Computed values

We ran B3LYP-D4/C-PCM on hydrolytic Mo–N bond scission by H2O in aqueous solution (oxidised molybdenum nitride surface modelled as a MoO2(OH)-NHMoO2OH cluster) (hydrolytic cleavage in neat water with 3 additional explicit waters) (remark: this method missed its lab check; the metal has fewer neighbors than in many solids, so may react far more easily than its film; the metal may hold too few waters; ωB97M-V's barriers on metals are below measured ones; forms with a further bridge, which can be much lower, were left out) and found that its free energy difference at 25 °C between the two points that fix the ωB97M-V barrier (upper minus lower) is 2.5 kJ/mol.
When the solution-phase Si-Si bond oxidation of Si(SiH3)(OH)2-SiH3 (Si cluster model, oxidizer: Br2, solvent: water) (+3 explicit H2O, 1 M etchant, 1-step oxidation) is calculated with B3LYP-D4/C-PCM (remark: this method missed its lab check), the free energy difference at 25 °C between the two points that fix the ωB97M-V barrier (upper minus lower) is 49.5 kJ/mol.
We ran B3LYP-D4/C-PCM on the aqueous cleavage of the Hf-O bond of HfF3-OSi(OH)3 (a cluster model of a silicate of Hf) by water (hydrolytic cleavage in neat water with 3 additional explicit waters) (remark: this method missed its lab check; the metal has fewer neighbors than in many solids, so may react far more easily than its film; the metal may hold too few waters; ωB97M-V's barriers on metals are below measured ones; forms with a further bridge, which can be much lower, were left out) and found that its free energy difference at 25 °C between the two points that fix the ωB97M-V barrier (upper minus lower) is 73.6 kJ/mol.
We ran B3LYP-D4/C-PCM on Si–N bond cleavage in the silicon nitride cluster model Si(OH)2F-NHSiH3 by HF with H3PO4 in aqueous solution (with 3 extra water molecules treated explicitly, 1 mol L⁻¹ preassembled etchant, via an associative pathway) (remark: this method missed its lab check; ωB97M-V's Si-N barriers are far below those from measured etch rates) and found that its free energy difference at 25 °C between the two points that fix the ωB97M-V barrier (upper minus lower) is 43.0 kJ/mol.
When the splitting of the Ge–N bond of GeF3-NHGe(OH)3 (a molecular model of the oxidised surface of germanium nitride) on reaction with HCl in water (with 3 extra water molecules treated explicitly, 1 mol L⁻¹ preassembled etchant, via an associative pathway) is calculated with B3LYP-D4/C-PCM (remark: this method missed its lab check; rough, as its top isn't a saddle), the free energy difference at 25 °C between the two points that fix the ωB97M-V barrier (upper minus lower) is 45.8 kJ/mol.
When Ge-H cleavage, GeH2(SiH3)-H cluster for SiGe, OH⁻ with N(CH3)4⁺, aqueous (extra explicit H2O: 3, etchant: 1 mol/L, preassociated, pathway: direct, no adduct) is calculated with B3LYP-D4/C-PCM (remark: this method missed its lab check; rough, as its top isn't a saddle; ωB97M-V's barriers for Ge and SiGe are far above those from measured etch rates), the free energy difference at 25 °C between the two points that fix the ωB97M-V barrier (upper minus lower) is 137.1 kJ/mol.
We ran B3LYP-D4/C-PCM on the NH3-assisted hydrolysis of the Si–H bond in Si(OH)3-H in aqueous solution (3 extra explicit H2O, [etchant] = 1 M, associative pathway) (remark: this method missed its lab check) and found that its free energy difference at 25 °C between the two points that fix the ωB97M-V barrier (upper minus lower) is 87.4 kJ/mol.
We ran B3LYP-D4/C-PCM on the aqueous cleavage of the Zr-O bond of Zr(OH)F2-OZr(OH)3 (a cluster model of ZrO2) by H3PO4 (3 further explicit waters, etchant at 1 mol/L, a path on which the metal first binds the new group) (remark: this method missed its lab check; the metal has fewer neighbors than in many solids, so may react far more easily than its film; the metal may hold too few waters; ωB97M-V's barriers on metals are below measured ones; forms with a further bridge, which can be much lower, were left out) and found that its free energy difference at 25 °C between the two points that fix the ωB97M-V barrier (upper minus lower) is 72.7 kJ/mol.